When a Va_Ge-C_Ge pair in germanium-I (at the measured lattice, charge -1, spin 1/2, about Cs symmetry, nucleus: Ge with 4 Ge at 2.45 Å, 6.42 Å from the atom with the most spin, mean of 2 alike) is calculated with HSE06 (remark: sensitive to the k-mesh; the isotropic part lacks core polarization), the a_iso(⁷³Ge) is -1.99 MHz and the uniaxial part (A∥ − A_iso)/2 of the Ge-73 hyperfine tensor is -0.56 MHz.